Calculations on the N_{O}–Ti_{Hf} complex in monoclinic hafnium(IV) oxide (charge +3, on the O site with 3 Hf at 2.04 to 2.14 Å, atom: O with 1 N at 1.46 Å, 1 Ti at 1.97 Å and 2 Hf at 2.40 to 2.75 Å, 1.5 Å from the defect) with HSE06 ΔSCF on r2SCAN geometries (remark: such values missed their lab check) yield an O 1s BE shift referenced to the same crystallographic site in the pristine host of 3.07 eV and an O 1s core-level shift with respect to the site-averaged pristine bulk value of 2.81 eV.
Calculations on an O atom (bonded to 3 Hf at 2.01 to 2.22 Å; 2.3 Å from the defect's centre; 2.3 Å into the amorphous HfO2 from the interface) at an O vacancy with added H (charge -1; 1.5 Å into the amorphous HfO2 from the interface) in a stack of amorphous HfO2 on amorphous SiO2 with PBEsol ΔSCF on HSE06 geometries (remark: atoms' shifts narrowly missed their lab check; one small model of the interface) yield an O 1s chemical shift relative to the same atom in the absence of the defect of 0.24 eV, an initial-state component of the O 1s CLS vs. the same atom in the defect-free cell of 0.19 eV and a screening part of the defect-induced O 1s core-level shift (same atom, with vs. without the defect) of 0.05 eV.
With r2SCAN ΔSCF on r2SCAN+rVV10 geometries, we obtain for an O atom (in O3Ru; bonded to Ru) of the adsorbed product of the step RuO4 → RuO3* + O* on clean Ir(111) surface (coverage 0.98 per nm²) (remark: not checked against measurements; the product may have lower forms) an O 1s BE shift (after adding the work function of the surface without adsorbates, reference: O attached to Ru in RuO4 vapor) of -4.47 eV, an O 1s BE shift, initial-state part (adsorbate-free surface WF added, reference: O bonded to Ru in gas-phase RuO4) of -0.94 eV and an O 1s BE shift due to final-state effects, referenced to O bound to Ru in RuO4 vapor (WF of the adsorbate-free surface added to the BE) of -3.53 eV.
With LAK ΔSCF on r2SCAN geometries, we obtain for an O atom (neighbours Ga at 1.92 Å (which has 4 O), Zn at 2.16 Å (4 O), In at 2.16 Å (6 O), In at 2.23 Å (5 O); 1.53 Å from the defect) at an O vacancy (charge +2; the missing O was bonded to 1 In and 2 Ga; nearest metals Ga at 2.0 Å, In at 2.1 Å, In at 2.8 Å, Ga at 3.0 Å and Ga at 3.1 Å) in amorphous InGaZnO4 generated with a cooling rate of 270 K/ps (remark: not checked against measurements; a learned potential made the glass; without the cell's charged background, about 0.2 eV higher per unit of positive charge) a core-electron binding energy shift ΔCEBE of O 1s from the O mean in the defect-free film of 1.15 eV.
Calculations on an O atom (in a molecule with no bond to the surface; bonded to C and Hf; one of 4 alike) of intact adsorbed Hf(OtBu)4 on hydroxyl-covered (0001) face of alpha-Al2O3 bearing 15.3 bridged OH groups per square nanometre (coverage 0.73 per nm²) with r2SCAN ΔSCF on r2SCAN+rVV10 geometries (remark: not checked against measurements) yield a core-level O 1s binding-energy shift (relative to O bonded to C and Hf in gaseous Hf(OtBu)4) of -0.57 eV, an initial-state part of the O 1s shift (relative to O bonded to C and Hf in gaseous Hf(OtBu)4) of 0.04 eV and a final-state (screening) part of the O 1s shift (relative to O bonded to C and Hf in gaseous Hf(OtBu)4) of -0.61 eV.
Calculations on an O atom (neighbours Ga at 1.94 Å (which has 5 O), In at 2.14 Å (6 O), Zn at 2.14 Å (4 O), In at 2.17 Å (6 O); 4.0 Å from the defect) at an O vacancy holding one H (charge +1; as H on metal; the missing O was bonded to 2 Ga and 1 Zn; nearest metals Ga at 1.7 Å, Ga at 1.7 Å, Zn at 2.6 Å, Ga at 3.5 Å and Zn at 3.5 Å) in amorphous In-Ga-Zn-O (In:Ga:Zn = 2:3:1) with LAK ΔSCF on r2SCAN geometries (remark: not checked against measurements; a learned potential made the glass; includes a lasting rearrangement of the glass; without the cell's charged background, about 0.2 eV higher per unit of positive charge) yield a core-electron binding energy shift ΔCEBE of O 1s from the O mean in the defect-free film of -0.10 eV.
With LAK ΔSCF on r2SCAN geometries, we obtain for an O atom (of a hydroxyl; neighbours Zn at 2.02 Å (which has 4 O), Zn at 2.06 Å (5 O), Zn at 2.06 Å (4 O); H at 0.975 Å; 0.97 Å from the defect) at interstitial H (charge +1; as a hydroxyl; nearest metals Zn at 2.4 Å, Zn at 2.4 Å, Zn at 2.5 Å, Zn at 2.6 Å and Zn at 2.8 Å) in amorphous gallium-zinc oxide (1:5 Ga:Zn) (remark: a learned potential made the glass; includes a lasting rearrangement of the glass; without the cell's charged background, about 0.2 eV higher per unit of positive charge) a core-electron binding energy shift ΔCEBE of O 1s from the O mean in the defect-free film of 1.75 eV.
With r2SCAN ΔSCF on r2SCAN+rVV10 geometries, we obtain for an O atom (in CH3AlClO3; bonded to 2 O) of the adsorbed product of the step O-AlMeCl* + O3 → O-AlCl(CH2-OOOH)* (earlier: AlMe2Cl monomer binds at O-H and loses Me as CH4) on low-cristobalite SiO2 (101) facet terminated by single silanols at 4.9/nm² (coverage 0.61 per nm²) (remark: not checked against measurements; the product may have lower forms; less sure, as electrons probably drifted into a level that the hole pulls down) an O 1s CLS vs. O bonded to 2 O in gas-phase O3 of -6.29 eV and a final-state relaxation contribution to the O 1s core-level shift, referenced to O bonded to 2 O in the free O3 molecule of -2.13 eV.